We ran HSE06 on the (11-20) surface of MgHg4S5 (space group P3m1) (ending in MgHg4S5 over MgHg4S5, from the bulk band edges) and found that its ionization potential is 5.7 eV. We ran r²SCAN on a (1 0 0) slab of triclinic Cd2CuO8P2 (space group P-1) (terminated by half a layer of Cu over O, from the bulk band edges) and found that its ionization potential is 6.7 eV. We ran r²SCAN on a (0 0 1) slab of triclinic Al2Ca2MgO12Si3 (space group P-1) (terminated by O over O and O, from the bulk band edges) and found that its ionization potential is 6.8 eV. We ran HSE06 on a (1 0 0) slab of tetragonal Ga4MgMnSe8 (space group P-4) (terminated by Se over half a layer of Se and MgGa2, from the bulk band edges) and found that its ionization potential is 7.1 eV. We ran r²SCAN on a (0 0 1) slab of orthorhombic LiO2Tb (space group Pnma) (terminated by Li over half a layer of O, O and Tb, from the bulk band edges) (remark: 4f levels left out) and found that its ionization potential is 5.2 eV. We ran r²SCAN on a (1 0 0) slab of monoclinic palladium diphosphide (PdP2) (space group C2/c) (terminated by P over Pd, from the bulk band edges) and found that its ionization potential is 5.4 eV. When a (10-11) slab of trigonal dysprosium sesquioxide (Dy2O3) (space group P-3m1) (terminated by half a layer of O over Dy, from the bulk band edges) is calculated with HSE06 (remark: 4f levels left out), the ionization potential is 6.9 eV. When a (0 1 0) slab of monoclinic Ca2NbO6Rh (space group P21/c) (terminated by 2 O over Ca, from the bulk band edges) is calculated with HSE06, the ionization potential is 6.3 eV.